## YGaI₄ in C2/m
DFT (r2SCAN) results
harmonic average of the effective mass of holes over crystal directions: 0.514 m0

## K₂CdSnS₄ in I4̄
vdW-DF2 results
harmonic average of the effective mass of holes over crystal directions: 0.860 m0

## CdHg₂C₃N₆ in C2/m
SCAN+rVV10 results
remark: doubtful
harmonic average of the effective mass of holes over crystal directions: 0.725 m0

## ordered Ba₀.₂₅Sr₀.₇₅PdTe in C2
MGGAC results
remark: doubtful
harmonic average of the effective mass of holes over crystal directions: 0.466 m0

## Pd₂GeO₆ in C2/m, isolated sheet, 2L
rVV10 results
harmonic average of the effective mass of holes over crystal directions: 2.430 m0

## CsCuCdS₂ in Cmme
r2SCAN+rVV10 results
harmonic average of the effective mass of holes over crystal directions: 1.441 m0

## ordered Ge₀.₅Sn₀.₂₅Si₀.₂₅O₂ in Imm2
DFT-PBEsol results
harmonic average of the effective mass of holes over crystal directions: 1.312 m0
Hill shear modulus: 122.7 GPa
Young's modulus (Voigt–Reuss–Hill average): 312.5 GPa
frequency of the highest optical mode at Γ in the computed cell: 849.1 cm-1
GeSiO₄–GeSnO₄ mixing energy (I41md endmembers as reference): 37.85 meV per atom
Poisson's ratio (Voigt–Reuss–Hill average): 0.273

## CuAuInAlTe₄ in I4̄
HLE17 results
harmonic average of the effective mass of holes over crystal directions: 0.179 m0

## LaCmCl₆ in P6̄
hybrid DFT (HSE06) results
harmonic average of the effective mass of holes over crystal directions: 2.072 m0
highest spin magnetic moment among all atomic sites: 6.779 Bohr magnetons
formation energy relative to the P63/m end members CmCl3 and LaCl₃: 2.881 meV per atom

## SbSeCl in P21/m, sheet, 3 layers
EV93 results
harmonic average of the effective mass of holes over crystal directions: 1.416 m0

## BeAg₂SiSe₄ in I4̄
DFT (r2SCAN) results
remark: doubtful
harmonic average of the effective mass of holes over crystal directions: 0.476 m0

## La₂OS₂ in Cmc2₁
MVS results
remark: doubtful
harmonic average of the effective mass of holes over crystal directions: 1.399 m0

## Al3AsSb2 in P63mc
rSCAN results
harmonic average of the effective mass of holes over crystal directions: 0.254 m0

## WTe₃O₁₂ in R3̄
DFT (r2SCAN) results
harmonic average of the effective mass of holes over crystal directions: 3.761 m0
median energy of optical transitions: 6.563 eV
TeO₃–WO₃ mixing energy (R3̄c endmembers as reference): 1.049 meV per atom

## CaYO₂Cl in C2/m
r2SCAN+D3(BJ)-ATM results
remark: doubtful
harmonic average of the effective mass of holes over crystal directions: 1.795 m0

## CoAsO₄ in C2/m, isolated sheet, 1 ML
rVV10 results
remark: doubtful
harmonic average of the effective mass of holes over crystal directions: 3.825 m0

## ordered In₀.₂Al₀.₈As₀.₂Sb₀.₈ in Imm2
DFT (r2SCAN) results
harmonic average of the effective mass of holes over crystal directions: 0.200 m0

## CsTl₂H₃F₆ in C2/m
DFT-PBEsol results
remark: doubtful
harmonic average of the effective mass of holes over crystal directions: 2.656 m0

## SrScAgTe₃ in P2₁/m
MS2 results
harmonic average of the effective mass of holes over crystal directions: 0.363 m0

## ordered BaSe₀.₂₅S₀.₂₅Te₀.₅ in Pmm2
DFT (r2SCAN) results
harmonic average of the effective mass of holes over crystal directions: 0.530 m0
Hill shear modulus: 20.68 GPa
Young's modulus (Voigt–Reuss–Hill average): 51.92 GPa
Ba₂SeTe–Ba₂STe mixing energy (Pmmn endmembers as reference): 2.610 meV per atom
Poisson's ratio (Voigt–Reuss–Hill average): 0.255
longitudinal wave speed c_L in a polycrystal: 3.611 km/s

## Bi₄O₇ in P1̄
DFT (r2SCAN) results
remark: doubtful
harmonic average of the effective mass of holes over crystal directions: 1.969 m0

## Sr₃CoC₃P₂N in Pm
hybrid DFT (HSE06) results
remark: doubtful
harmonic average of the effective mass of holes over crystal directions: 1.207 m0

## ordered CdTe₀.₂₅Se₀.₅S₀.₂₅ in Pm
DFT (r2SCAN) results
harmonic average of the effective mass of holes over crystal directions: 0.286 m0
Cd₂SeS–Cd₂TeSe mixing energy (P3m1 endmembers as reference): 2.994 meV per atom

## MgHg2Zn2Te5 in R3m
r2SCAN+SOC results
harmonic average of the effective mass of holes over crystal directions: 0.092 m0

## ZnSiSb₂ in I4̄2d
DFT (LDA) results
harmonic average of the effective mass of holes over crystal directions: 0.070 m0

## Ge8SnSi in Cm
LAK results
harmonic average of the effective mass of holes over crystal directions: 0.093 m0

## AgZnGaS₃ in Cm
DFT (LDA) results
remark: doubtful
harmonic average of the effective mass of holes over crystal directions: 1.077 m0

## Mg₂Sn₂GeO₈ in C2/m
DFT (r2SCAN) results
harmonic average of the effective mass of holes over crystal directions: 2.787 m0

## AuCoS₂ in R3̄m
TASK results
harmonic average of the effective mass of holes over crystal directions: 0.842 m0

## ordered ZnTe₀.₆Se₀.₄ in C2
WC results
harmonic average of the effective mass of holes over crystal directions: 0.216 m0

## Sn3GeSSe7 in Cm, sheet, 1 layer
rVV10 results
harmonic average of the effective mass of holes over crystal directions: 0.368 m0

## Ra2IBr7 in P1
DFT (r2SCAN) results
remark: doubtful
harmonic average of the effective mass of holes over crystal directions: 1.622 m0